Calculated properties

amorphous In-Ga-Zn oxide (In:Ga:Zn = 5:1:3), O atom (bonded to 3 In and 1 Ga; 3.21 Å from the defect) at interstitial H (charge +1; as a hydroxyl; nearest metals Zn at 2.4 Å, In at 2.7 Å, In at 2.9 Å, In at 2.9 Å and In at 2.9 Å) by DFT (r2SCAN) (remark: such values missed their lab check; a learned potential made the glass; includes a lasting rearrangement of the glass) → quadrupole coupling C_Q of ¹⁷O -3.03 MHz, field-gradient asymmetry η 0.88
a-InGaZnO₄ at a low density of 4.75 g/cm³, O atom (bonded to 1 In and 2 Ga at 1.84 to 2.25 Å), defect-free, quenched sample 3 by r²SCAN with semicore states (remark: such values missed their lab check; a learned potential made the glass) → quadrupole coupling C_Q of ¹⁷O 5.25 MHz
amorphous 2:1:1 indium-gallium-zinc oxide, O atom (bonded to 1 In and 2 Ga; to 1 In, 2 Ga and 1 Zn without the defect; 2.15 Å from the defect) at an O vacancy (charge 0; the missing O was bonded to 2 In, 1 Ga and 1 Zn; nearest metals Zn at 1.4 Å, In at 2.3 Å, In at 2.4 Å, Ga at 2.4 Å and Zn at 3.5 Å) by HSE06 on r²SCAN geometries (remark: such values missed their lab check; a learned potential made the glass; it may ionize in a larger cell) → quadrupole coupling C_Q of ¹⁷O -4.01 MHz
amorphous 3:1:2 indium-gallium-zinc oxide, O atom (bonded to 1 In and 3 Zn; 3.60 Å from the defect) at an O vacancy holding one H (charge -1; as H on metal; the missing O was bonded to 2 In and 1 Ga; nearest metals In at 2.0 Å, In at 2.3 Å, Ga at 2.4 Å, Ga at 3.0 Å and Zn at 3.5 Å) by DFT (r2SCAN) (remark: such values missed their lab check; a learned potential made the glass; metals trap two of the electrons, and in HSE06 such forms are almost never as stable as charge +1) → quadrupole coupling C_Q of ¹⁷O 3.03 MHz, field-gradient asymmetry η 0.59
amorphous Ga-Zn mixed oxide with a molar Ga-to-Zn ratio of 1:5, O atom (bonded to 4 Zn; 2.94 Å from the defect) at an O vacancy holding one H (charge +1; as H on metal; the missing O was bonded to 4 Zn; nearest metals Zn at 1.7 Å, Zn at 2.1 Å, Zn at 2.7 Å, Zn at 2.7 Å and Ga at 3.2 Å) by DFT (r2SCAN) (remark: such values missed their lab check; a learned potential made the glass) → quadrupole coupling C_Q of ¹⁷O 2.00 MHz, field-gradient asymmetry η 0.85
amorphous 1:1:2 indium-gallium-zinc oxide, O atom (bonded to 1 In, 1 Ga and 1 Zn; to 1 In, 1 Ga and 2 Zn without the defect; 2.39 Å from the defect) at an O vacancy (charge 0; the missing O was bonded to 1 In, 1 Ga and 2 Zn; nearest metals Zn at 1.6 Å, In at 1.9 Å, Zn at 2.3 Å, Ga at 2.5 Å and Zn at 3.2 Å) by HSE06 on r²SCAN geometries (remark: such values missed their lab check; a learned potential made the glass; it may ionize in a larger cell; includes a lasting rearrangement of the glass) → quadrupole coupling C_Q of ¹⁷O 3.64 MHz
amorphous 1:2:1 indium-gallium-zinc oxide, O atom (neighbours Ga at 1.84 Å (which has 5 O), Zn at 1.96 Å (4 O), In at 2.10 Å (5 O); 2.51 Å from the defect) at an O vacancy holding one H (charge -1; as H on metal; the missing O was bonded to 3 Ga; nearest metals In at 1.6 Å, Zn at 1.7 Å, In at 2.6 Å, Ga at 2.7 Å and Zn at 3.9 Å) by DFT (r2SCAN) (remark: such values missed their lab check; a learned potential made the glass; metals trap two of the electrons, and in HSE06 such forms are almost never as stable as charge +1; the sign means little, as η is near 1) → quadrupole coupling C_Q of ¹⁷O 2.88 MHz, field-gradient asymmetry η 0.87
amorphous In-Ga mixed oxide with a molar In-to-Ga ratio of 1:1, O atom (bonded to 2 In and 1 Ga; 2.93 Å from the defect) at an O vacancy holding two H (charge 0; as two H on metals; the missing O was bonded to 1 In and 2 Ga; nearest metals Ga at 1.9 Å, Ga at 2.0 Å, In at 2.2 Å, In at 3.5 Å and Ga at 3.7 Å) by DFT (r2SCAN) (remark: such values missed their lab check; a learned potential made the glass) → quadrupole coupling C_Q of ¹⁷O 5.26 MHz, field-gradient asymmetry η 0.89
amorphous In-Zn oxide (In:Zn = 1:3), O atom (bonded to 1 In and 2 Zn; to 2 In and 2 Zn without the defect; 1.74 Å from the defect) at an O vacancy (charge +2; the missing O was bonded to 1 In and 3 Zn; nearest metals Zn at 1.7 Å, In at 2.0 Å, Zn at 2.6 Å, Zn at 3.1 Å and Zn at 3.2 Å) by LAK on r²SCAN geometries (remark: such values missed their lab check; a learned potential made the glass) → quadrupole coupling C_Q of ¹⁷O 4.52 MHz
amorphous In-Ga-Zn oxide (In:Ga:Zn = 4:2:3), O atom (bonded to 3 In and 1 Ga; 3.70 Å from the defect) at an O vacancy (charge 0; the missing O was bonded to 2 In and 2 Zn; nearest metals In at 2.1 Å, Zn at 2.1 Å, Zn at 2.6 Å, In at 3.2 Å and In at 3.5 Å) by HSE06 on r²SCAN geometries (remark: such values missed their lab check; a learned potential made the glass; it may ionize in a larger cell; includes a lasting rearrangement of the glass; the sign means little, as η is near 1) → quadrupole coupling C_Q of ¹⁷O -2.29 MHz
amorphous 1:3:2 indium-gallium-zinc oxide, O atom (bonded to 2 Ga and 1 Zn; 3.54 Å from the defect) at an O vacancy (charge 0; the missing O was bonded to 2 Ga and 1 Zn; nearest metals Ga at 1.5 Å, Ga at 1.8 Å, Zn at 2.7 Å, Ga at 3.4 Å and Zn at 3.5 Å) by DFT (r2SCAN) (remark: such values missed their lab check; a learned potential made the glass) → quadrupole coupling C_Q of ¹⁷O 4.50 MHz, field-gradient asymmetry η 0.44
amorphous 10:1:1 indium-gallium-zinc oxide, O atom (of a hydroxyl; neighbours Zn at 2.16 Å (which has 4 O), In at 2.31 Å (6 O), In at 2.34 Å (6 O); H at 0.980 Å; 0.98 Å from the defect) at interstitial H (charge -1; as a hydroxyl; nearest metals Zn at 2.5 Å, In at 2.6 Å, In at 2.6 Å, In at 3.0 Å and In at 3.3 Å) by DFT (r2SCAN) (remark: such values missed their lab check; a learned potential made the glass; it may ionize in a larger cell; metals trap two of the electrons, and in HSE06 such forms are almost never as stable as charge +1) → quadrupole coupling C_Q of ¹⁷O -5.60 MHz, field-gradient asymmetry η 0.82
amorphous 5:1:6 indium-gallium-zinc oxide, O atom (bonded to 2 In and 1 Zn; 2.49 Å from the defect) at an O vacancy holding one H (charge +1; as H on metal; the missing O was bonded to 2 In and 2 Zn; nearest metals Zn at 2.0 Å, In at 2.3 Å, Zn at 2.4 Å, In at 2.5 Å and Zn at 2.9 Å) by DFT (r2SCAN) (remark: such values missed their lab check; a learned potential made the glass) → quadrupole coupling C_Q of ¹⁷O 4.41 MHz, field-gradient asymmetry η 0.42
amorphous In-Zn mixed oxide with a molar In-to-Zn ratio of 1:5, O atom (bonded to 2 In and 2 Zn; 3.27 Å from the defect) at an O vacancy holding one H (charge +1; as H on metal; the missing O was bonded to 3 In; nearest metals In at 2.1 Å, In at 2.2 Å, In at 2.9 Å, In at 3.5 Å and Zn at 3.6 Å) by HSE06 on r²SCAN geometries (remark: such values missed their lab check; a learned potential made the glass) → quadrupole coupling C_Q of ¹⁷O 2.25 MHz
amorphous 2:1:2 indium-gallium-zinc oxide, O atom (bonded to 2 In and 1 Zn; 3.65 Å from the defect) at an O vacancy (charge +2; the missing O was bonded to 1 In, 1 Ga and 1 Zn; nearest metals Zn at 2.3 Å, Ga at 2.7 Å, In at 3.0 Å, In at 3.1 Å and Ga at 3.4 Å) by HSE06 on r²SCAN geometries (remark: such values missed their lab check; a learned potential made the glass) → quadrupole coupling C_Q of ¹⁷O 4.28 MHz